Computed values

potassium tetrachloropalladate(II) (#123); r2SCAN and r2SCAN+rVV10; electronic permittivity: 2.73; ionic permittivity: 1.81; refractive index: 1.65; birefringence: 0.156; reflectance below the gap: 0.061; electronic polarisability: 17.2 Å³ per formula unit [expt.: refractive index = 1.71 (at 589 nm, in the basal plane)]
lanthanum silver oxysulfide (#129); DFT-r2SCAN; electronic permittivity: 6.25; ionic permittivity: 20.2; refractive index: 2.50; birefringence: 0.079; reflectance below the gap: 0.184; electronic polarisability: 11.4 Å³ per formula unit
vanadium dioxide (#2); r2SCAN+U and HSE06; electronic permittivity: 5.68; ionic permittivity: 24.9; refractive index: 2.38; birefringence: 0.335; reflectance below the gap: 0.167; electronic polarisability: 4.87 Å³ per formula unit [expt.: VO2 (P21/c): electronic permittivity = 9.7, refractive index = 2.51 (at 630 nm)]
tavorite lithium iron fluorosulfate; r2SCAN+U and HSE06; electronic permittivity: 2.51; ionic permittivity: 4.27; refractive index: 1.58; birefringence: 0.032; reflectance below the gap: 0.051; electronic polarisability: 7.29 Å³ per formula unit